SrAl₆HfO₁₂ [C2, monoclinic], neutral v_{O} (site 2 of 6), relative to the pure elements, supercell of 40 atoms / r²SCAN / formation energy 6.49 eV
TiB (titanium monoboride) [Pnma, orthorhombic], (110)-oriented surface, film 8.1 angstroms in thickness / HSE06 / vacuum work function 3.83 eV
UCuSb₂ [P4/nmm, tetragonal], (101)-oriented surface, film 7.8 angstroms in thickness / HSE06 / theoretical E_g 0.00 eV
ZrSSe [P63mc], neutral Se vacancy, 24-atom cell, from the pure elements / r2SCAN+rVV10 (remark: doubtful: it includes the strain energy of another functional's geometry) / formation energy 3.71 eV
Zn2PN3 [Cmc21], As substituting for N (next to 1 P), 1 in 18 / PET-OMat-S (machine-learned potential) / ΔE_sub 3.15 eV
Ba₄Co₃NiGa₈ [Cm, monoclinic] / HISS (remark: doubtful: it includes the strain energy of another functional's geometry) / mixing enthalpy with respect to Cmcm BaNiGa₂ and Cmcm BaCoGa₂ -0.784 meV per atom
TaRuSi [Pnma, orthorhombic], (010)-oriented surface, film 7.7 angstroms in thickness / GGA-PBEsol / surface energy 3.13 J/m²
YSiTe3 [P-31m] / r2SCAN+D3(BJ) / cell parameter a 7.255 Å / c-axis lattice parameter 7.298 Å